According to DFT-PBE, tetragonal AsB₂N (P4̄m2) (+1.5% uniaxial deformation along [110]) has an E(ε) − E(0) of 2.239 meV/atom and a σ (uniaxial, tension positive) of 5.003 GPa.